Computed values

Pentanenitrile adsorbed on pristine Ru(0001) (1.01 nm² cell, gas at 10 Pa) was studied in transition-state theory on r2SCAN+rVV10, where its log10(θ) at adsorption-desorption equilibrium for the intact molecule, 250 °C, reactions ignored equals 0.0. Within transition-state theory on optB88-vdW//r2SCAN+rVV10, MoF6 adsorbed on a full inhibitor layer of trimethoxy(propyl)silane (bound by Si(nPr)(OMe)3 → SiC5H13O2* + CH2O* + ½ H2; 2.0 per nm²) on bare W(110) (1.48 nm² cell, gas at 10 Pa) (remark: not checked against measurements; the adsorbed precursor is ionized, so this holds only at about one per cell; with estimated vibrations) is found to have a log10(θ) at adsorption-desorption equilibrium for the intact molecule, 400 °C, reactions ignored of 0.0. HfCl4 adsorbed on a full inhibitor layer of acetylacetone (enol) (bound by Hacac + OH* → C5H7O2* + H2O; 2.5 per nm²), less one molecule per cell, on disordered RuO2 layer on Ru(0001), with 3.8 OH per nm² (a model of ruthenium's native oxide) (1.57 nm² cell, gas at 10 Pa) was studied in transition-state theory on r2SCAN+rVV10 (remark: not checked against measurements; one patch of a glass that a learned potential made; with estimated vibrations), where its log10(θ) at adsorption-desorption equilibrium for the intact molecule, 250 °C, reactions ignored equals 0.0. MoOF4 adsorbed on clean TiN(100) (1.16 nm² cell, gas at 10 Pa) was studied in transition-state theory on r2SCAN+rVV10 (remark: not checked against measurements), where its log10(θ) at adsorption-desorption equilibrium for the intact molecule, 250 °C, reactions ignored equals 0.0. Aniline adsorbed on Si(110) at 1 ML H coverage (one H on every top-layer Si) (1.25 nm² cell, gas at 10 Pa) was studied in transition-state theory on HSE06-D3(BJ)//r2SCAN+rVV10 (remark: not checked against measurements), where its log10(θ) at adsorption-desorption equilibrium for the intact molecule, 250 °C, reactions ignored equals -7.6. Within transition-state theory on ωB97M-V//r2SCAN+rVV10, SnCl4 adsorbed on model SiOCH: methylated a-SiO2, 2.8 Si-CH3 nm⁻², 1.4 OH nm⁻² (1.45 nm² cell, gas at 10 Pa) (remark: not checked against measurements; one patch of a glass that a learned potential made; the slab may have a lower form) is found to have a log10(θ) at adsorption-desorption equilibrium for the intact molecule, 250 °C, reactions ignored of -7.9. Within transition-state theory on optB88-vdW//r2SCAN+rVV10, tetrakis(tert-butoxo)hafnium adsorbed on bare Pt(111) (1.67 nm² cell, gas at 10 Pa) (remark: not checked against measurements; its electronic state is in doubt) is found to have a log10(θ) at adsorption-desorption equilibrium for the intact molecule, 250 °C, reactions ignored of 0.0. Within transition-state theory on r2SCAN+rVV10, TiCl4 adsorbed on a full inhibitor layer of bis(dimethylamino)dimethylsilane (bound by SiMe2(NMe2)2 + H* → SiC4H12N* + C2H7N; 2.0 per nm²) on OH-terminated amorphous TiO2 (4.1 OH nm⁻²) (1.46 nm² cell, gas at 10 Pa) (remark: not checked against measurements; one patch of a glass that a learned potential made; with estimated vibrations) is found to have a log10(θ) at adsorption-desorption equilibrium for the intact molecule, 250 °C, reactions ignored of -7.4. Within transition-state theory on HSE06-D3(BJ)//r2SCAN+rVV10, H2O adsorbed on a full inhibitor layer of (dimethylamino)trimethylsilane (bound by SiMe3(NMe2) + H* → SiC3H9* + C2H7N; 2.5 per nm²) on OH-terminated amorphous HfO2 (6.7 OH nm⁻²) (1.19 nm² cell, gas at 10 Pa) (remark: r2SCAN+rVV10 missed its lab check on layers' densities and losses; one patch of a glass that a learned potential made) is found to have a log10(θ) at adsorption-desorption equilibrium for the intact molecule, 250 °C, reactions ignored of -4.3. MoO2Cl2 adsorbed on a full inhibitor layer of CF3C2H4SH (bound by CF3C2H4SH + OH* → C3H4SF3* + H2O; 2.7 per nm²) on OH-terminated amorphous Al2O3 (7.2 OH nm⁻²) (1.11 nm² cell, gas at 10 Pa) was studied in transition-state theory on ωB97M-V//r2SCAN+rVV10 (remark: not checked against measurements; one patch of a glass that a learned potential made; the slab has a lower form; with estimated vibrations), where its log10(θ) at adsorption-desorption equilibrium for the intact molecule, 400 °C, reactions ignored equals -4.1. Within transition-state theory on optB88-vdW//r2SCAN+rVV10, HfCl4 adsorbed on a full inhibitor layer of 1,2-ethanedithiol (bound by ethanedithiol + NH2* → C2H5S2* + NH3; 3.4 per nm²) on a-Si3N4 with 4.3 NH2/nm² and 4.3 NH/nm² (1.16 nm² cell, gas at 10 Pa) (remark: not checked against measurements; one patch of a glass that a learned potential made; the reference layer relaxed to a lower form; the slab has a lower form; with estimated vibrations) is found to have a log10(θ) at adsorption-desorption equilibrium for the intact molecule, 250 °C, reactions ignored of -2.0. Within transition-state theory on optB88-vdW//r2SCAN+rVV10, SiCl4 adsorbed on NH2/OH/NH-terminated amorphous Si2N2O (1.7, 3.4 and 3.4 groups/nm², respectively) (1.18 nm² cell, gas at 10 Pa) (remark: not checked against measurements; one patch of a glass that a learned potential made; the slab has a lower form) is found to have a log10(θ) at adsorption-desorption equilibrium for the intact molecule, 250 °C, reactions ignored of -7.1. Within transition-state theory on r2SCAN+rVV10, 1-octanethiol adsorbed on pristine Cu(111) (1.48 nm² cell, gas at 10 Pa) is found to have a log10(θ) at adsorption-desorption equilibrium for the intact molecule, 250 °C, reactions ignored of -0.1. Within transition-state theory on optB88-vdW//r2SCAN+rVV10, Mo(CO)6 adsorbed on a full inhibitor layer of CF3COOH (bound by CF3COOH → C2OF3* + O* + ½ H2; 3.9 per nm²), less one molecule per cell, on pristine Mo(110) (1.54 nm² cell, gas at 10 Pa) (remark: not checked against measurements; with estimated vibrations) is found to have a log10(θ) at adsorption-desorption equilibrium for the intact molecule, 250 °C, reactions ignored of -4.9. Within transition-state theory on r2SCAN+rVV10, MoO2Cl2 adsorbed on a full inhibitor layer of trimethoxy(propyl)silane (bound by Si(nPr)(OMe)3 + H* → SiC5H13O2* + CH4O; 2.3 per nm²) on hydroxylated (-111) surface of monoclinic ZrO2, with 4.5 bridging OH groups per nm² (1.33 nm² cell, gas at 10 Pa) (remark: not checked against measurements; with estimated vibrations) is found to have a log10(θ) at adsorption-desorption equilibrium for the intact molecule, 400 °C, reactions ignored of -10.6. Within transition-state theory on optB88-vdW//r2SCAN+rVV10, MoO2Br2 adsorbed on amorphous WO3 with an OH density of 4.1 nm⁻², as a model of native W oxide (1.46 nm² cell, gas at 10 Pa) (remark: not checked against measurements; one patch of a glass that a learned potential made) is found to have a log10(θ) at adsorption-desorption equilibrium for the intact molecule, 250 °C, reactions ignored of -6.2. Within transition-state theory on ωB97M-V//r2SCAN+rVV10, (dimethylamino)trimethylsilane adsorbed on Ge(100)-(2×1), with one H on each dimer atom (1.28 nm² cell, gas at 10 Pa) (remark: not checked against measurements) is found to have a log10(θ) at adsorption-desorption equilibrium for the intact molecule, 250 °C, reactions ignored of -8.5.